[HSE06 hybrid DFT] rubidium potassium zinc chloride Rb2KZnCl5 in I4/mcm, #140: calculated E_gap = 5.8 eV
[HSE06 hybrid DFT] TiPd3Au4 in Immm: calculated E_gap = 0.0 eV
[r2SCAN meta-GGA] barium silver fluoride BaAgF5 in P-1, #2: calculated E_gap = 1.4 eV
[r2SCAN+rVV10] Rb2BaGeBr6 in P2_1/c, #14: calculated E_gap = 3.6 eV
[HSE06 hybrid DFT] potassium yttrium molybdenum oxide KYMo2O8 in P-3m1, #164: calculated E_gap = 5.5 eV
[r2SCAN+rVV10] lanthanum yttrium scandium oxide La2YScO in P4/mmm, #123: calculated E_gap = 0.0 eV
[r2SCAN meta-GGA] BaSrLa2 intermetallic in P4mm, #99: calculated E_gap = 0.0 eV
[HSE06 hybrid DFT] Cs2LiLuBi2 in Ibam: calculated E_gap = 1.4 eV
[HSE06 hybrid DFT] Cs5U2S4ICl8 in Immm, #71: calculated E_gap = 2.9 eV
[HSE06 hybrid DFT] AlOF in P4_12_12, #92: calculated E_gap = 7.1 eV
[GW (G0W0@r2SCAN)] Na2B2O4(OH)4·6H2O in P-1, #2: calculated E_gap = 8.5 eV
[HSE06 hybrid DFT] ZrHTeBr in R3m, #160: calculated E_gap = 2.0 eV
[r2SCAN+rVV10] CaSn2Te4 in Cmcm: calculated E_gap = 0.0 eV
[HSE06 hybrid DFT] calcium scandium iodide CaSc2I6 in P-1, #2: calculated E_gap = 1.0 eV
[r2SCAN meta-GGA] MgPdAu4 intermetallic in C2/m, #12: calculated E_gap = 0.0 eV
[r2SCAN meta-GGA] magnesium scandium aluminum oxide MgScAlO4 in R3m, #160: calculated E_gap = 5.1 eV
[r2SCAN meta-GGA] lanthanum yttrium aluminum carbide LaY2AlC in P4/mmm, #123: calculated E_gap = 0.0 eV
[HSE06 hybrid DFT] francium lithium chromium chloride Fr2LiCrCl6 in P-3m1, #164: calculated E_gap = 4.3 eV
[r2SCAN meta-GGA] calcium silver tungsten oxide CaAgW2O8 in P-1, #2: calculated E_gap = 0.4 eV
[HSE06 hybrid DFT] C12H15N3S in P-1, #2: calculated E_gap = 3.8 eV
[HSE06 hybrid DFT] CuTeF6 in P-1, #2: calculated E_gap = 2.7 eV
[HSE06 hybrid DFT] ThVO4Cl in C2/m, #12: calculated E_gap = 4.0 eV
[HSE06 hybrid DFT] platinum chromium titanium oxide PtCrTiO6 in P4_2nm, #102: calculated E_gap = 1.3 eV
[HSE06 hybrid DFT] C12H16Cl4N2Pd in C2/m, #12: calculated E_gap = 3.5 eV